First-principles data

We ran PBEsol on monoclinic palladium selenate (PdSeO4) [C2/c] (strained +1.2% in shear between [100] and [010]) and found that its computed energy gap is 1.28 eV.

We ran GFN1-xTB (tight binding) on SnSi5C6 [P3m1] (-2.4% biaxial strain in the (0001) plane, other dimensions held) and found that its computed energy gap is 1.66 eV.

When a 2D form of Al2 Ga1 In3 Se6 (biaxial strain ε_∥ = +0.75%) is calculated with PBE0@PBE, the computed energy gap is 3.27 eV.

We ran LDA on WVSi2 [Pmc21] (on the lattice of WTiSi2) and found that its computed energy gap is 0.00 eV.